Computed values

Calculations on LaYAc2Sb2 [P-4m2] with r2SCAN yield a resistivity at 300 K of a square wire 8 nm wide in r2SCAN of 115.0 μΩ cm.